DFT results

## PdPtSi (F4̄3m)
DFT-PBE results
mass per unit volume: 11.62 g cm⁻³
mean distance to the closest neighbouring atom: 2.482 Å
cell length a: 5.732 Å
mean distance d_avg of the 4 nearest atoms from the Pd site: 2.482 Å

## CoGeMg₂O₄ (R3m)
AM05 results
net spin moment: 0.38 μB/atom

## Al₂As₃Ga (P3m1), +1% biaxial strain in the (11-20) plane
DFT-r2SCAN results
cell length a: 4.038 Å
unit-cell parameter c: 19.84 Å
mass per unit volume: 4.163 g cm⁻³
mean distance to the closest neighbouring atom: 2.463 Å
minimum distance from Ga to its nearest neighbors: 2.465 Å
longest Ga–X distance (X = first-shell neighbor): 2.478 Å

## Mg3ZnO4 (Pm-3m), -1.2% uniaxial strain along [111]
LDA+U results
volume: 9.1 Å3/atom

## Co₂OS (P6̄m2), at 10 GPa
PW91 results
DOS within ~0.2 eV of EF: 0.532 states/eV per atom
mean magnitude of the group velocity on the Fermi surface: 2.008 10⁵ m/s

## MoS₄W, sheet, +1.5% uniaxial strain in its plane, at right angles to a shortest lattice vector, other dimensions held
DFT-r2SCAN results
computed energy band gap: 1.58 eV

## CoMnS (P4̄3m)
DFT-PBE results
net spin moment: 1.17 μB/atom

## trigonal yttrium oxysulphide
DFT-PBE results
lowest optical-branch frequency at the BZ center (negative for an imaginary mode): 135.1 1/cm
one-third of the trace of the high-frequency dielectric tensor: 5.109
directionally averaged long-wavelength refractive index: 2.260
double refraction (ne − no): -0.013
observed: refractive index 2.16

## HfN₅Ti₂V₂ (R3̄m), +1.6% uniaxial strain along [0001]
DFT-PBEsol results
DOS within ~0.2 eV of EF: 0.494 states/eV per atom
ΔE vs. the undeformed cell: 2.590 meV/atom
stress along the uniaxial loading direction (positive for tension): 5.766 GPa

## F₂LiN₂Sc (P2₁/c)
DFT-PBEsol results
mean distance d_avg of the 3 nearest atoms from the F site: 2.080 Å

## AgBiO2 (Pmc21)
PBE+D3 results
volume: 16.2 Å3/atom

## wurtzite indium antimonide
DFT-r2SCAN results
remark: doubtful: the gap is so narrow that the bands may be crossed or inverted
computed energy band gap: 0.05 eV
observed: InSb (zincblende, F-43m): band gap 0.18 eV (298 K)